Relaxed structures from a DFT study of Ru on Cd's site in Mg3CdTe4 (P-43m)

They can include metastable forms and reference structures, such as a clean host or a free molecule. Learned potentials proposed many of the starting structures, and made any amorphous part.

A periodic cell (Cd5Mg18RuTe24, charge +1, net moment 3 μB), relaxed in HSE06:
48
Lattice="6.4584 -6.4584 6.4584 6.4584 -6.4584 -6.4584 6.4584 12.9167 0" pbc="T T T"
Ru 6.455 -6.456 -6.449
Te 8.043 -4.867 -5.04
Te 11.322 4.875 -5.042
Te 11.311 -1.618 -4.812
Te 8.06 1.619 -4.813
Mg 9.687 -6.489 -3.33
Mg 6.438 -3.228 -3.321
Mg 12.93 3.231 -3.325
Mg 9.683 6.493 -3.327
Mg 9.686 0.002 -3.231
Te 4.855 -4.853 -1.706
Te 11.218 -4.842 -1.684
Te 8.101 -1.698 -1.686
Te 11.273 1.7 -1.686
Te 8.154 4.841 -1.685
Te 14.519 4.852 -1.711
Te 14.491 -1.632 -1.604
Te 4.882 1.631 -1.6
Te 17.78 1.593 -1.4
Te 8.045 11.326 -1.404
Mg 16.058 -3.307 -0.058
Mg 3.314 3.308 -0.057
Cd 6.459 -6.46 0.005
Cd 12.849 -6.433 -0.001
Mg 3.331 -3.321 0.037
Mg 9.668 -3.259 0.014
Cd 6.517 -0.056 -0.003
Cd 12.857 0.054 -0.006
Mg 9.704 3.259 0.013
Mg 16.038 3.325 0.042
Cd 6.524 6.43 -0.001
Te 11.266 -1.635 1.618
Te 8.105 1.637 1.618
Te 11.207 -8.048 1.669
Te 8.076 -4.851 1.685
Te 4.887 -1.701 1.66
Te 14.482 1.701 1.659
Te 11.295 4.852 1.683
Te 8.164 8.051 1.666
Mg 12.919 -3.204 3.225
Mg 9.686 0.001 3.215
Mg 6.451 3.204 3.225
Mg 9.669 -6.42 3.336
Mg 6.497 -3.257 3.329
Mg 12.873 3.256 3.328
Mg 9.702 6.422 3.333
Te 8.087 -1.591 4.857
Te 11.286 1.59 4.859

A periodic cell (Cd5Mg18RuTe24, charge +1, net moment 1 μB), relaxed in HSE06:
48
Lattice="6.4584 -6.4584 6.4584 6.4584 -6.4584 -6.4584 6.4584 12.9167 0" pbc="T T T"
Te 7.916 -5.019 -5.031
Te 11.445 5.027 -5.028
Te 11.265 -1.66 -4.838
Te 8.104 1.66 -4.838
Mg 9.673 -6.514 -3.305
Mg 6.417 -3.257 -3.308
Mg 12.95 3.26 -3.311
Mg 9.693 6.519 -3.301
Mg 9.686 0.001 -3.245
Te 4.843 -4.841 -1.662
Te 11.216 -4.842 -1.689
Te 8.093 -1.7 -1.703
Te 11.28 1.7 -1.702
Te 8.154 4.841 -1.688
Te 14.531 4.839 -1.667
Te 14.498 -1.628 -1.61
Te 4.875 1.628 -1.605
Te 1.637 -1.604 -1.401
Te 17.738 1.602 -1.388
Cd 12.871 -6.417 -0.004
Mg 9.666 -3.254 0.005
Mg 16.138 -3.219 -0.046
Cd 6.515 -0.054 -0.007
Cd 12.86 0.05 -0.009
Mg 3.231 3.22 -0.047
Mg 9.707 3.254 0.006
Cd 6.504 6.415 -0.001
Cd 12.917 6.456 0.009
Mg 3.327 -3.316 0.076
Mg 16.044 3.318 0.079
Te 11.264 -1.632 1.619
Te 8.107 1.634 1.619
Te 11.238 -8.039 1.666
Te 8.076 -4.844 1.679
Te 4.894 -1.689 1.673
Te 14.475 1.69 1.67
Te 11.293 4.847 1.679
Te 8.134 8.045 1.667
Mg 12.922 -3.209 3.218
Mg 9.687 0.002 3.228
Mg 6.446 3.21 3.217
Mg 9.675 -6.42 3.315
Mg 6.487 -3.271 3.329
Mg 12.882 3.27 3.327
Mg 9.699 6.426 3.317
Te 8.08 -1.607 4.86
Te 11.294 1.609 4.865
Ru 12.916 6.456 6.322

A periodic cell (Cd5Mg18RuTe24, charge +3, net moment 1 μB), relaxed in DD-RSH-CAM:
48
Lattice="6.4584 -6.4584 6.4584 6.4584 -6.4584 -6.4584 6.4584 12.9167 0" pbc="T T T"
Te 7.878 -5.015 -4.997
Te 11.474 4.998 -4.995
Te 11.253 -1.692 -4.83
Te 8.104 1.672 -4.828
Mg 9.68 -0.01 -3.279
Mg 9.76 -6.566 -3.214
Mg 6.347 -3.177 -3.211
Mg 13.002 3.155 -3.21
Mg 9.598 6.553 -3.211
Te 11.221 -4.815 -1.687
Te 8.112 -1.697 -1.711
Te 11.249 1.671 -1.706
Te 8.138 4.793 -1.69
Te 14.567 4.798 -1.66
Te 14.485 -1.613 -1.618
Te 4.874 1.591 -1.614
Te 11.251 8.097 -1.65
Mg 16.059 -3.283 -0.123
Mg 3.298 3.262 -0.124
Cd 12.885 -6.377 -0.012
Mg 9.688 -3.222 -0.006
Cd 6.552 -0.049 -0.013
Cd 12.812 0.022 -0.01
Ru 19.354 -0.001 0.005
Mg 9.668 3.197 -0.008
Cd 6.477 6.354 -0.014
Cd 12.911 6.443 -0.013
Mg 16.081 3.273 0.097
Mg 9.734 9.626 0.095
Te 11.239 -8.056 1.639
Te 8.08 -4.845 1.611
Te 4.866 -1.688 1.641
Te 11.249 -1.638 1.643
Te 8.107 1.616 1.644
Te 14.486 1.673 1.645
Te 11.274 4.824 1.61
Te 8.113 8.044 1.635
Mg 9.721 -6.341 3.208
Mg 6.588 -3.202 3.21
Mg 12.899 -3.22 3.207
Mg 9.679 -0.011 3.24
Mg 6.456 3.199 3.206
Mg 12.764 3.184 3.215
Mg 9.633 6.325 3.202
Te 8.064 -1.615 4.872
Te 11.292 1.592 4.875
Te 5.013 -5.012 4.984
Te 14.325 5.006 4.996

A periodic cell (Cd5Mg18RuTe24, charge +2), relaxed in DD-RSH-CAM:
48
Lattice="6.4584 -6.4584 6.4584 6.4584 -6.4584 -6.4584 6.4584 12.9167 0" pbc="T T T"
Te 7.905 -5.008 -5.001
Te 11.44 4.989 -4.999
Te 11.241 -1.696 -4.845
Te 8.112 1.675 -4.842
Mg 9.678 -0.011 -3.277
Mg 9.701 -6.553 -3.238
Mg 6.363 -3.219 -3.24
Mg 12.98 3.196 -3.236
Mg 9.654 6.531 -3.231
Te 11.218 -4.831 -1.696
Te 8.096 -1.695 -1.715
Te 11.261 1.665 -1.707
Te 8.138 4.809 -1.69
Te 14.5 -1.629 -1.63
Te 4.861 1.606 -1.624
Te 14.568 4.784 -1.636
Te 11.245 8.113 -1.628
Te 17.89 1.458 -1.462
Te 7.912 11.448 -1.455
Mg 16.114 -3.246 -0.093
Mg 3.241 3.225 -0.097
Cd 12.884 -6.391 -0.01
Mg 9.686 -3.224 -0.02
Cd 6.515 -0.06 -0.016
Cd 12.855 0.032 -0.009
Ru 19.358 -0.006 0
Mg 9.673 3.201 -0.017
Cd 6.472 6.373 -0.007
Cd 12.911 6.448 -0.008
Mg 16.129 3.241 0.079
Mg 9.682 9.659 0.079
Te 8.084 -4.829 1.612
Te 11.261 -1.636 1.626
Te 8.097 1.613 1.626
Te 11.274 4.812 1.612
Te 11.237 -8.05 1.656
Te 4.849 -1.695 1.656
Te 14.508 1.677 1.662
Te 8.114 8.039 1.656
Mg 9.678 -6.37 3.239
Mg 6.542 -3.237 3.239
Mg 12.91 -3.219 3.206
Mg 9.681 -0.009 3.227
Mg 6.447 3.199 3.201
Mg 12.814 3.222 3.244
Mg 9.677 6.355 3.233
Te 8.065 -1.615 4.85
Te 11.293 1.597 4.853

A periodic cell (Cd5Mg18RuTe24, charge -1, net moment 3 μB), relaxed in DD-RSH-CAM:
48
Lattice="6.4584 -6.4584 6.4584 6.4584 -6.4584 -6.4584 6.4584 12.9167 0" pbc="T T T"
Te 8.061 -4.852 -4.855
Te 11.308 4.854 -4.855
Te 11.277 -1.633 -4.829
Te 8.089 1.638 -4.829
Mg 9.647 -6.438 -3.262
Mg 6.477 -3.263 -3.263
Mg 12.891 3.265 -3.264
Mg 9.722 6.441 -3.264
Mg 12.907 -3.227 -3.229
Mg 9.684 0.004 -3.232
Mg 6.458 3.23 -3.227
Te 4.818 -4.817 -1.635
Te 11.271 -4.826 -1.641
Te 1.608 -1.607 -1.599
Te 8.091 -1.639 -1.644
Te 14.554 -1.646 -1.642
Te 4.817 1.646 -1.638
Te 11.28 1.641 -1.642
Te 17.768 1.603 -1.595
Te 8.099 4.827 -1.643
Te 14.556 4.814 -1.637
Mg 9.712 -9.713 -0.025
Cd 6.459 -6.461 -0.004
Cd 12.905 -6.473 -0.002
Mg 3.204 -3.205 -0.025
Mg 9.677 -3.235 0
Mg 16.174 -3.199 0.032
Cd 6.441 -0.013 -0.003
Cd 12.932 0.01 -0.006
Mg 3.196 3.201 0.032
Mg 9.692 3.238 -0.001
Cd 6.469 6.472 0
Ru 6.46 12.913 0.001
Te 11.27 -8.095 1.646
Te 8.096 -4.818 1.647
Te 4.819 -1.644 1.647
Te 11.277 -1.634 1.631
Te 8.091 1.638 1.631
Te 14.551 1.645 1.644
Te 11.274 4.82 1.646
Te 8.101 8.097 1.647
Mg 9.686 0.003 3.234
Mg 9.656 -6.491 3.263
Mg 6.421 -3.261 3.263
Mg 12.948 3.261 3.262
Mg 9.716 6.494 3.263
Te 8.099 -1.641 4.817
Te 11.274 1.642 4.82

A periodic cell (Cd5Mg18RuTe24, charge -2, net moment 2 μB), relaxed in DD-RSH-CAM:
48
Lattice="6.4584 -6.4584 6.4584 6.4584 -6.4584 -6.4584 6.4584 12.9167 0" pbc="T T T"
Te 7.914 -5.006 -4.951
Te 11.21 -1.667 -4.802
Te 11.261 4.795 -4.564
Mg 9.588 -6.412 -3.263
Mg 6.475 -3.337 -3.281
Mg 9.582 0.055 -3.277
Mg 6.491 3.11 -3.253
Mg 12.906 -3.246 -3.225
Mg 12.906 3.217 -3.134
Mg 9.673 6.433 -3.137
Te 8.068 -1.678 -1.655
Te 14.603 -1.667 -1.696
Te 8.134 -8.112 -1.568
Te 11.265 -4.854 -1.627
Te 4.795 -4.792 -1.569
Te 4.765 1.61 -1.619
Te 11.264 1.55 -1.586
Te 8.01 4.792 -1.583
Ru 19.111 -0.269 -0.064
Mg 9.787 -9.754 -0.033
Mg 9.678 -3.244 0.002
Cd 6.39 -0.073 -0.014
Cd 12.956 -0.113 -0.01
Mg 9.665 3.198 -0.002
Cd 12.893 6.434 0.025
Cd 6.339 6.471 -0.01
Mg 9.6 9.764 -0.031
Cd 12.96 -6.406 0.136
Mg 3.116 3.138 0.075
Te 14.643 -4.71 1.549
Te 8.048 1.585 1.619
Te 14.617 1.552 1.579
Te 8.003 8.137 1.585
Te 11.267 -8.116 1.676
Te 8.082 -4.824 1.662
Te 4.773 -1.663 1.688
Te 11.267 -1.677 1.677
Te 11.246 4.784 1.656
Mg 12.996 3.128 3.143
Mg 9.601 6.538 3.151
Mg 9.604 -6.536 3.289
Mg 6.394 -3.296 3.306
Mg 9.65 -0.013 3.256
Te 11.256 1.676 4.763
Te 14.409 4.798 4.818
Te 11.269 7.955 4.822
Te 8.053 -1.654 4.861
Mg 10.859 4.387 5.663

A periodic cell (Cd5Mg18RuTe24, charge +4, net moment 2 μB), relaxed in DD-RSH-CAM:
48
Lattice="6.4584 -6.4584 6.4584 6.4584 -6.4584 -6.4584 6.4584 12.9167 0" pbc="T T T"
Ru 6.448 -6.448 -6.431
Te 7.891 -5.013 -5.014
Te 11.475 5.021 -5.015
Te 11.275 -1.675 -4.809
Te 8.098 1.676 -4.807
Mg 9.687 0.001 -3.283
Mg 9.82 -6.573 -3.156
Mg 6.329 -3.11 -3.155
Mg 13.037 3.111 -3.155
Mg 9.553 6.581 -3.155
Te 8.109 -8.1 -1.663
Te 11.243 -4.785 -1.673
Te 8.139 -1.677 -1.7
Te 11.237 1.673 -1.696
Te 8.132 4.783 -1.679
Te 11.267 8.099 -1.653
Te 14.496 -1.586 -1.594
Te 4.88 1.584 -1.588
Te 11.487 -11.478 -1.422
Te 7.864 11.492 -1.408
Mg 16.013 -3.324 -0.14
Mg 3.36 3.323 -0.141
Cd 6.462 -6.463 -0.026
Cd 12.892 -6.341 -0.002
Mg 9.698 -3.207 0
Cd 6.598 -0.028 -0.005
Cd 12.78 0.019 -0.005
Mg 9.673 3.205 -0.002
Cd 6.487 6.336 -0.004
Mg 3.335 -3.332 0.143
Mg 16.039 3.332 0.143
Te 11.262 -8.04 1.632
Te 8.077 -4.838 1.605
Te 4.878 -1.651 1.632
Te 14.489 1.654 1.631
Te 11.293 4.839 1.603
Te 8.106 8.049 1.629
Te 11.244 -1.634 1.664
Te 8.128 1.634 1.663
Mg 9.771 -6.293 3.164
Mg 12.893 -3.219 3.217
Mg 6.637 -3.132 3.162
Mg 12.727 3.128 3.159
Mg 6.476 3.217 3.216
Mg 9.601 6.298 3.159
Mg 9.686 0 3.253
Te 8.061 -1.601 4.898
Te 11.312 1.597 4.902

A periodic cell (Cd5Mg18RuTe24, charge -4), relaxed in DD-RSH-CAM with forces of up to 0.13 eV/Å left:
48
Lattice="6.4584 -6.4584 6.4584 6.4584 -6.4584 -6.4584 6.4584 12.9167 0" pbc="T T T"
Te 7.732 -5.127 -5.025
Te 11.15 -1.716 -4.825
Te 11.323 4.814 -4.516
Mg 9.51 -6.381 -3.322
Mg 6.461 -3.37 -3.317
Mg 9.607 0.056 -3.273
Mg 12.89 -3.236 -3.241
Mg 6.494 3.129 -3.228
Mg 12.977 3.256 -3.123
Mg 9.738 6.47 -3.141
Te 11.251 -4.86 -1.658
Te 8.067 -1.678 -1.681
Te 14.581 -1.665 -1.716
Te 4.741 1.624 -1.632
Te 11.29 1.551 -1.589
Te 8.021 4.814 -1.584
Te 8.23 -8.136 -1.545
Te 4.729 -4.677 -1.543
Mg 9.902 -9.848 -0.096
Cd 12.868 6.439 -0.075
Mg 9.665 -3.259 -0.007
Ru 19.038 -0.382 -0.041
Cd 6.367 -0.07 -0.039
Cd 12.992 -0.095 0.006
Mg 9.699 3.227 -0.011
Cd 6.345 6.473 0.035
Mg 9.47 9.875 -0.043
Cd 12.962 -6.42 0.116
Mg 3.002 3.037 0.113
Te 14.635 -4.71 1.567
Te 8.054 1.592 1.599
Te 14.638 1.587 1.589
Te 8.054 8.109 1.637
Te 11.27 -8.115 1.655
Te 8.068 -4.805 1.656
Te 11.271 -1.692 1.66
Te 4.746 -1.627 1.669
Te 11.264 4.789 1.666
Mg 9.661 -0.026 3.246
Mg 13.055 3.22 3.201
Mg 9.723 6.567 3.249
Mg 9.571 -6.565 3.279
Mg 6.328 -3.301 3.304
Te 11.297 1.633 4.72
Te 8.058 -1.668 4.84
Te 14.301 4.98 4.891
Te 11.485 7.839 4.919
Mg 10.86 4.338 5.7

A periodic cell (Cd5Mg18RuTe24, charge -4), relaxed in DD-RSH-CAM with forces of up to 0.10 eV/Å left:
48
Lattice="6.4584 -6.4584 6.4584 6.4584 -6.4584 -6.4584 6.4584 12.9167 0" pbc="T T T"
Te 7.775 -5.109 -5.01
Te 11.152 -1.728 -4.807
Te 11.26 4.762 -4.487
Mg 9.534 -6.385 -3.308
Mg 6.471 -3.357 -3.316
Mg 9.607 0.041 -3.271
Mg 6.487 3.133 -3.231
Mg 12.967 3.23 -3.107
Mg 9.709 6.467 -3.127
Te 11.256 -4.848 -1.665
Te 8.078 -1.69 -1.685
Te 14.577 -1.666 -1.702
Te 8.228 -8.145 -1.579
Te 4.731 -4.673 -1.587
Te 4.745 1.63 -1.629
Te 11.274 1.551 -1.585
Te 8.037 4.788 -1.594
Mg 9.87 -9.821 -0.082
Cd 12.861 6.433 -0.051
Mg 9.678 -3.252 -0.012
Ru 19.017 -0.381 -0.014
Cd 6.387 -0.07 -0.037
Cd 12.984 -0.096 0.007
Mg 9.689 3.214 0.001
Cd 6.344 6.469 0.035
Mg 9.503 9.845 -0.037
Cd 12.957 -6.409 0.109
Mg 3.021 3.062 0.1
Te 14.636 -4.714 1.586
Te 8.057 1.595 1.611
Te 14.636 1.581 1.591
Te 8.055 8.127 1.648
Te 11.277 -8.123 1.659
Te 8.09 -4.781 1.65
Te 11.268 -1.681 1.662
Te 4.742 -1.624 1.673
Te 11.243 4.758 1.681
Mg 9.667 -0.009 3.244
Mg 6.439 3.223 3.217
Mg 13.034 3.207 3.19
Mg 9.704 6.542 3.233
Mg 9.593 -6.539 3.258
Mg 6.358 -3.278 3.281
Te 11.293 1.652 4.722
Te 8.063 -1.652 4.835
Te 14.354 4.938 4.858
Te 11.425 7.898 4.874
Mg 10.846 4.329 5.701

A periodic cell (Cd5Mg18RuTe24, charge -3, net moment 1 μB), relaxed in DD-RSH-CAM with forces of up to 0.10 eV/Å left:
48
Lattice="6.4584 -6.4584 6.4584 6.4584 -6.4584 -6.4584 6.4584 12.9167 0" pbc="T T T"
Te 7.802 -5.102 -5.009
Te 11.162 -1.693 -4.823
Te 11.232 4.8 -4.501
Mg 9.538 -6.382 -3.295
Mg 6.488 -3.368 -3.312
Mg 9.594 0.058 -3.274
Mg 6.498 3.128 -3.244
Mg 12.923 3.249 -3.124
Mg 9.686 6.471 -3.107
Te 11.261 -4.858 -1.652
Te 8.062 -1.674 -1.67
Te 14.572 -1.662 -1.72
Te 8.17 -8.112 -1.552
Te 11.281 1.542 -1.584
Te 4.76 1.629 -1.634
Te 8.004 4.805 -1.566
Te 4.786 -4.736 -1.544
Mg 9.842 -9.806 -0.06
Mg 9.68 -3.245 -0.021
Ru 19.042 -0.402 -0.028
Cd 6.373 -0.06 -0.03
Cd 12.985 -0.103 0.004
Mg 9.685 3.211 -0.017
Cd 12.887 6.439 -0.01
Cd 6.339 6.472 0.03
Mg 9.538 9.828 -0.037
Cd 12.974 -6.418 0.109
Mg 3.037 3.068 0.087
Te 11.294 -8.121 1.65
Te 8.085 -4.812 1.635
Te 14.639 -4.712 1.553
Te 8.055 1.588 1.607
Te 14.612 1.588 1.606
Te 11.257 4.796 1.632
Te 8.034 8.124 1.627
Te 11.276 -1.691 1.655
Te 4.76 -1.632 1.682
Mg 9.664 -0.032 3.243
Mg 6.431 3.223 3.213
Mg 13.018 3.22 3.201
Mg 9.7 6.555 3.227
Mg 9.619 -6.545 3.255
Mg 6.366 -3.298 3.289
Te 11.288 1.623 4.735
Te 8.061 -1.663 4.837
Te 14.403 4.923 4.842
Te 11.402 7.922 4.885
Mg 10.82 4.315 5.715

A periodic cell (Cd5Mg18RuTe24, net moment 2 μB), relaxed in DD-RSH-CAM:
48
Lattice="6.4584 -6.4584 6.4584 6.4584 -6.4584 -6.4584 6.4584 12.9167 0" pbc="T T T"
Ru 6.457 -6.458 -6.457
Te 8.073 -4.838 -5.032
Te 11.292 4.846 -5.034
Te 11.303 -1.613 -4.824
Te 8.066 1.616 -4.825
Mg 9.645 -6.458 -3.34
Mg 6.467 -3.265 -3.332
Mg 12.901 3.268 -3.335
Mg 9.724 6.463 -3.338
Mg 9.685 0.002 -3.229
Te 4.849 -4.845 -1.693
Te 11.222 -4.843 -1.681
Te 8.096 -1.69 -1.679
Te 11.277 1.691 -1.68
Te 8.149 4.843 -1.683
Te 14.524 4.844 -1.697
Te 14.503 -1.645 -1.626
Te 4.868 1.644 -1.623
Te 1.627 -1.623 -1.412
Te 17.746 1.62 -1.404
Cd 12.855 -6.458 -0.004
Mg 3.305 -3.299 0.033
Mg 9.664 -3.262 0.01
Mg 16.089 -3.283 -0.042
Cd 6.486 -0.051 -0.005
Cd 12.888 0.048 -0.008
Mg 3.282 3.284 -0.041
Mg 9.707 3.263 0.009
Mg 16.066 3.301 0.034
Cd 6.52 6.455 -0.003
Cd 12.917 6.456 0.008
Te 11.269 -1.641 1.615
Te 8.102 1.644 1.616
Te 11.219 -8.059 1.682
Te 8.081 -4.841 1.694
Te 4.87 -1.69 1.674
Te 14.499 1.69 1.671
Te 11.29 4.842 1.694
Te 8.152 8.062 1.683
Mg 12.929 -3.21 3.219
Mg 9.686 0.002 3.208
Mg 6.438 3.211 3.219
Mg 6.451 -3.283 3.344
Mg 12.92 3.281 3.343
Mg 9.725 6.46 3.35
Mg 9.647 -6.459 3.35
Te 8.09 -1.603 4.83
Te 11.282 1.603 4.833

A periodic cell (Cd5Mg18RuTe24, net moment 4 μB), relaxed in DD-RSH-CAM:
48
Lattice="6.4584 -6.4584 6.4584 6.4584 -6.4584 -6.4584 6.4584 12.9167 0" pbc="T T T"
Te 8.067 -4.851 -4.88
Te 11.303 4.854 -4.88
Te 11.283 -1.632 -4.825
Te 8.087 1.634 -4.824
Mg 9.669 -6.461 -3.252
Mg 6.458 -3.245 -3.251
Mg 12.91 3.246 -3.251
Mg 9.702 6.464 -3.252
Mg 9.685 0.001 -3.234
Te 11.262 -4.825 -1.651
Te 8.097 -1.652 -1.652
Te 8.11 4.825 -1.654
Te 4.823 -4.821 -1.641
Te 1.612 -1.606 -1.574
Te 14.544 -1.638 -1.633
Te 4.828 1.638 -1.631
Te 17.759 1.607 -1.575
Te 11.275 1.652 -1.65
Te 14.548 4.822 -1.644
Ru 12.915 -12.916 0
Cd 6.457 -6.459 0.003
Cd 12.896 -6.463 -0.004
Mg 3.237 -3.23 0.004
Mg 9.679 -3.24 0.003
Mg 16.141 -3.232 -0.001
Cd 6.47 -0.01 -0.003
Cd 12.904 0.008 -0.003
Mg 3.23 3.233 -0.001
Mg 9.692 3.241 0.003
Mg 16.134 3.231 0.003
Cd 6.478 6.46 -0.004
Te 11.261 -8.094 1.649
Te 8.091 -4.826 1.648
Te 4.83 -1.646 1.647
Te 11.271 -1.639 1.634
Te 8.099 1.641 1.634
Te 14.54 1.648 1.646
Te 11.28 4.828 1.648
Te 8.108 8.096 1.65
Mg 12.915 -3.227 3.226
Mg 9.686 0.002 3.228
Mg 6.453 3.228 3.226
Mg 9.674 -6.458 3.256
Mg 6.452 -3.247 3.253
Mg 12.918 3.248 3.254
Mg 9.696 6.461 3.255
Te 8.092 -1.635 4.823
Te 11.28 1.636 4.825

A periodic cell (Cd5Mg18RuTe24, charge +2, net moment 2 μB), relaxed in DD-RSH-CAM:
48
Lattice="6.4584 -6.4584 6.4584 6.4584 -6.4584 -6.4584 6.4584 12.9167 0" pbc="T T T"
Te 7.99 -5.06 -5.044
Te 11.342 5.057 -5.032
Te 11.251 -1.688 -4.838
Te 8.102 1.67 -4.838
Mg 6.396 -3.272 -3.299
Mg 9.677 -0.009 -3.27
Mg 12.949 3.256 -3.3
Mg 9.747 -6.579 -3.241
Mg 9.597 6.567 -3.232
Te 11.226 -4.84 -1.685
Te 8.105 -1.732 -1.737
Te 11.252 1.71 -1.733
Te 8.127 4.819 -1.681
Te 14.526 4.82 -1.671
Te 11.29 8.073 -1.666
Te 14.463 -1.607 -1.623
Te 4.898 1.584 -1.619
Te 1.684 -1.564 -1.407
Te 17.685 1.546 -1.383
Mg 16.069 -3.235 -0.099
Mg 3.289 3.217 -0.103
Cd 12.899 -6.412 -0.015
Mg 9.668 -3.252 -0.003
Cd 6.552 -0.086 -0.01
Cd 12.806 0.056 -0.013
Mg 9.686 3.231 -0.001
Cd 6.464 6.392 -0.007
Cd 12.908 6.443 0.003
Mg 3.346 -3.328 0.084
Mg 16.008 3.31 0.093
Te 11.256 -8.084 1.628
Te 8.09 -4.865 1.649
Te 11.244 -1.639 1.627
Te 8.112 1.618 1.627
Te 8.103 8.072 1.636
Te 4.911 -1.73 1.682
Te 14.437 1.708 1.678
Te 11.264 4.844 1.652
Mg 9.744 -6.404 3.228
Mg 12.908 -3.214 3.206
Mg 9.681 -0.008 3.24
Mg 6.447 3.193 3.204
Mg 9.62 6.389 3.235
Mg 6.534 -3.308 3.312
Mg 12.824 3.286 3.312
Te 8.083 -1.641 4.859
Te 11.278 1.622 4.866
Ru 12.907 6.437 6.317

A periodic cell (Cd5Mg18RuTe24, charge +1, net moment 3 μB), relaxed in DD-RSH-CAM:
48
Lattice="6.4584 -6.4584 6.4584 6.4584 -6.4584 -6.4584 6.4584 12.9167 0" pbc="T T T"
Ru 6.457 -6.457 -6.451
Te 8.064 -4.848 -5.022
Te 11.298 4.859 -5.025
Te 11.305 -1.622 -4.813
Te 8.065 1.623 -4.813
Mg 9.688 -6.491 -3.321
Mg 6.435 -3.228 -3.313
Mg 12.933 3.231 -3.318
Mg 9.681 6.496 -3.318
Mg 9.685 0.001 -3.233
Te 4.848 -4.846 -1.701
Te 11.218 -4.838 -1.686
Te 8.102 -1.697 -1.688
Te 11.271 1.699 -1.689
Te 8.154 4.837 -1.688
Te 14.525 4.845 -1.705
Te 14.494 -1.638 -1.611
Te 4.878 1.637 -1.607
Te 1.614 -1.611 -1.422
Te 17.755 1.611 -1.414
Mg 16.058 -3.309 -0.064
Mg 3.313 3.309 -0.063
Cd 6.459 -6.46 0.003
Cd 12.853 -6.433 -0.002
Mg 3.331 -3.322 0.048
Mg 9.667 -3.259 0.01
Cd 6.518 -0.049 -0.003
Cd 12.857 0.046 -0.006
Mg 9.705 3.259 0.009
Cd 6.521 6.43 -0.002
Mg 16.038 3.326 0.055
Te 11.261 -1.642 1.622
Te 8.111 1.644 1.623
Te 11.21 -8.049 1.673
Te 8.079 -4.845 1.683
Te 4.883 -1.7 1.664
Te 14.484 1.699 1.663
Te 11.293 4.845 1.682
Te 8.162 8.054 1.672
Mg 12.92 -3.205 3.222
Mg 9.686 0.001 3.214
Mg 6.449 3.205 3.221
Mg 9.672 -6.415 3.33
Mg 6.5 -3.255 3.325
Mg 12.871 3.254 3.324
Mg 9.7 6.417 3.327
Te 8.089 -1.594 4.85
Te 11.284 1.593 4.853

A periodic cell (Cd5Mg18RuTe24, charge +3, net moment 3 μB), relaxed in DD-RSH-CAM:
48
Lattice="6.4584 -6.4584 6.4584 6.4584 -6.4584 -6.4584 6.4584 12.9167 0" pbc="T T T"
Te 7.924 -5.03 -5.025
Te 11.412 5.033 -5.023
Te 11.257 -1.692 -4.824
Te 8.096 1.672 -4.825
Mg 9.677 -0.009 -3.274
Mg 12.998 3.171 -3.251
Mg 9.775 -6.573 -3.23
Mg 6.345 -3.188 -3.246
Mg 9.572 6.561 -3.221
Te 11.221 -4.815 -1.691
Te 8.11 -1.716 -1.723
Te 11.247 1.692 -1.721
Te 8.133 4.792 -1.689
Te 14.527 4.834 -1.692
Te 11.288 8.057 -1.683
Te 14.481 -1.602 -1.612
Te 4.879 1.577 -1.607
Te 1.604 -1.568 -1.391
Te 17.753 1.552 -1.378
Mg 16.042 -3.291 -0.132
Mg 3.317 3.271 -0.135
Cd 12.886 -6.377 -0.02
Mg 9.67 -3.244 0.002
Cd 6.566 -0.058 -0.007
Cd 12.795 0.031 -0.013
Mg 9.686 3.221 0.003
Cd 6.478 6.354 -0.011
Cd 12.91 6.443 -0.001
Mg 15.995 3.346 0.1
Mg 9.815 9.555 0.091
Te 11.237 -8.05 1.623
Te 8.074 -4.858 1.643
Te 4.89 -1.708 1.647
Te 11.24 -1.642 1.635
Te 8.118 1.623 1.638
Te 14.458 1.687 1.644
Te 11.283 4.835 1.644
Te 8.121 8.039 1.628
Mg 9.727 -6.372 3.221
Mg 12.886 -3.222 3.211
Mg 9.682 -0.009 3.24
Mg 6.466 3.201 3.21
Mg 9.633 6.353 3.222
Mg 6.563 -3.229 3.251
Mg 12.794 3.207 3.254
Te 8.066 -1.619 4.871
Te 11.296 1.597 4.879
Ru 12.908 6.448 6.352

A periodic cell (Cd5Mg18RuTe24, charge +1, net moment 5 μB), relaxed in HSE06:
48
Lattice="6.4584 -6.4584 6.4584 6.4584 -6.4584 -6.4584 6.4584 12.9167 0" pbc="T T T"
Te 8.012 -4.912 -4.916
Te 11.356 4.915 -4.916
Te 11.276 -1.652 -4.828
Te 8.095 1.653 -4.828
Mg 9.695 -6.5 -3.242
Mg 6.429 -3.227 -3.245
Mg 9.686 0.001 -3.25
Mg 12.939 3.228 -3.246
Mg 9.675 6.504 -3.241
Te 11.251 -4.831 -1.66
Te 8.103 -1.665 -1.67
Te 11.27 1.665 -1.669
Te 8.121 4.83 -1.662
Te 4.826 -4.821 -1.636
Te 14.518 -1.622 -1.619
Te 4.855 1.621 -1.617
Te 14.546 4.821 -1.64
Te 1.562 -1.558 -1.535
Te 17.805 1.563 -1.537
Mg 9.66 -9.662 0.04
Cd 6.458 -6.46 0.011
Cd 12.901 -6.423 -0.005
Mg 3.252 -3.252 0.039
Mg 9.683 -3.236 0.001
Mg 16.125 -3.23 -0.034
Cd 6.505 -0.031 -0.005
Cd 12.87 0.028 -0.006
Mg 3.247 3.23 -0.034
Mg 9.689 3.236 0.001
Cd 6.474 6.421 -0.004
Te 11.269 -8.072 1.642
Te 8.09 -4.834 1.646
Te 4.851 -1.658 1.644
Te 11.269 -1.629 1.63
Te 8.102 1.63 1.631
Te 14.518 1.66 1.644
Te 11.281 4.835 1.646
Te 8.101 8.076 1.642
Mg 12.914 -3.215 3.221
Mg 9.686 0.001 3.234
Mg 6.455 3.215 3.221
Mg 9.672 6.426 3.249
Mg 9.699 -6.423 3.251
Mg 6.496 -3.233 3.254
Mg 12.874 3.234 3.255
Te 8.084 -1.623 4.849
Te 11.289 1.623 4.851
Ru 6.454 -6.455 6.451
